First-principles data

According to HSE06, an I_Se center in 2H-tungsten(IV) selenide (chemical potentials referenced to the elemental phases) (remark: not checked against measurements) has a formation energy ΔEf with the Fermi level at the center of the bandgap of 2.14 eV, a favored charge state for the Fermi level at the gap center of 1 e, an E_f(q = +1, EF = E_VBM) of 1.38 eV and an E_f(q = 0, EF = E_VBM) of 2.61 eV.
According to rev-vdW-DF2 with HSE06 band edges, a Sb_Si center in α-quartz silicon dioxide (space group P3₂21, no. 154) (chemical potentials referenced to the elemental phases) (remark: not converged with the cell's size; not checked against measurements) has a formation energy ΔEf with the Fermi level at the center of the bandgap of 6.49 eV and a favored charge state for the Fermi level at the gap center of -1 e.
According to rev-vdW-DF2 with HSE06 band edges, a Rh_B center in h-boron nitride (space group P6₃/mmc, no. 194) (chemical potentials referenced to the elemental phases) (remark: not converged with the cell's size; not checked against measurements) has a formation energy ΔEf with the Fermi level at the center of the bandgap of 7.44 eV and a favored charge state for the Fermi level at the gap center of 0.00 e.
At the rev-vdW-DF2 with HSE06 band edges level, interstitial W in wurtzite CdSe (space group P63mc) (with the pure elements as reservoirs) (remark: a lower state may be missing; an unsure finite-size correction; not checked against measurements) shows a formation energy ΔEf with the Fermi level at the center of the bandgap of 4.15 eV and a favored charge state for the Fermi level at the gap center of 3 e.
At the rev-vdW-DF2 with HSE06 band edges level, a Hf_Ti center in lead zirconate titanate 50/50 (space group R3m, no. 160) (chemical potentials referenced to the elemental phases) (remark: not checked against measurements) shows a formation energy ΔEf with the Fermi level at the center of the bandgap of -1.04 eV and a favored charge state for the Fermi level at the gap center of 0.00 e.
At the rev-vdW-DF2 with HSE06 band edges level, interstitial B in Si2CN4 (space group Aea2) (with the pure elements as reservoirs) (remark: a lower state may be missing; not checked against measurements) shows a formation energy ΔEf with the Fermi level at the center of the bandgap of 2.68 eV and a favored charge state for the Fermi level at the gap center of 0.00 e.
According to r2SCAN with HSE06 band edges, a Taᵢ center in zincblende GeSi (chemical potentials referenced to the elemental phases) (remark: a lower state may be missing; not checked against measurements) has a formation energy ΔEf with the Fermi level at the center of the bandgap of 3.47 eV and a favored charge state for the Fermi level at the gap center of 0.00 e.
According to r2SCAN with HSE06 band edges, Co on Zr's site in HfZrO4 (space group Cmmm) (with the pure elements as reservoirs) (remark: not checked against measurements) has a formation energy ΔEf with the Fermi level at the center of the bandgap of 7.87 eV and a favored charge state for the Fermi level at the gap center of -2 e.
At the HSE06 level, a Hf_Ga center in Al₇GaN₈ (space group Cm, no. 8) (atomically ordered alloy, each species in equilibrium with its pure elemental phase) (remark: a hybrid suits this metal reservoir poorly; not checked against measurements) shows a formation energy ΔEf with the Fermi level at the center of the bandgap of -1.30 eV, a favored charge state for the Fermi level at the gap center of 1 e, an E_f(q = +1, EF = E_VBM) of -3.92 eV and an E_f(q = 0, EF = E_VBM) of 0.91 eV.
At the rev-vdW-DF2 with HSE06 band edges level, a N_Sb center in aluminium antimonide (chemical potentials referenced to the elemental phases) (remark: not checked against measurements) shows a formation energy ΔEf with the Fermi level at the center of the bandgap of -0.10 eV and a favored charge state for the Fermi level at the gap center of 0.00 e.
According to rev-vdW-DF2 with HSE06 band edges, a W_La center in hexagonal lanthanum(III) oxide (chemical potentials referenced to the elemental phases) (remark: not checked against measurements) has a formation energy ΔEf with the Fermi level at the center of the bandgap of 4.43 eV and a favored charge state for the Fermi level at the gap center of 3 e.
At the rev-vdW-DF2 with HSE06 band edges level, Ge on Mg's site in MgO (space group Fm-3m) (with the pure elements as reservoirs) (remark: not checked against measurements) shows a formation energy ΔEf with the Fermi level at the center of the bandgap of 4.43 eV and a favored charge state for the Fermi level at the gap center of 2 e.